DFT results

PET-MAD-S 1.6 (machine-learned potential) gives rhombohedral Al4 Au3 Ca4 Ge4 Pd1 [#160] a formation energy from the elements of -0.57 eV per atom. PBEsol predicts that orthorhombic CoNi2Te2 (cobalt nickel telluride) [#72] has a formation energy from the elements of -0.14 eV per atom. PBEsol gives cubic CoMg4 intermetallic [#221] a formation energy from the elements of 0.33 eV per atom. PBEsol predicts that monoclinic Mg3ZnIn intermetallic [#12] has a formation energy from the elements of -0.07 eV per atom. PBEsol predicts that tetragonal La5SnTe4 (lanthanum tin telluride) [#87] has a formation energy from the elements of -1.47 eV per atom. PET-OMAD-S (machine-learned potential) gives rhombohedral Y5Sc3As8 (yttrium scandium arsenide) [#166] a formation energy from the elements of -1.51 eV per atom. LDA+SOC predicts that Mg4Pt2Ag [R-3m] has a formation energy from the elements of -0.59 eV per atom. rev-vdW-DF2 gives a sheet of Tl4ZrSe4 [C2/m] (1 layer) a formation energy from the elements of -0.62 eV per atom.